Simulation summary

crystal & space group & system & theory & remark & formation energy [eV per atom] \\
\hline
CdZn7S5Se3 & P3m1, #156 & - & HSE06 & doubtful: it includes the strain energy of another functional's geometry & -0.87 \\
Ag5S2Cl & C2/m & - & HSE06 & - & -0.22 \\
Cd3AsCl3 & Pm, #6 & - & PET-OMat-S (machine-learned potential) & - & -0.85 \\
TaWMo2Se8 & P-6m2, #187 & - & LDA & doubtful: it includes the strain energy of another functional's geometry & -0.71 \\
Rh8Al5Ga3 & P1, #1 & ordered, space group P1, 50% unlike pairs & WC & doubtful: it includes the strain energy of another functional's geometry & -0.81 \\
Sn7SSe4Te2 & R-3m, #166 & - & MACE-MPA-0 (machine-learned potential) & - & -0.39 \\
Sn3Si13 & R3m, #160 & - & PET-OMat-S (machine-learned potential) & - & 0.12 \\
ZnIn3AsSe4 & P1, #1 & - & r²SCAN & - & -0.67 \\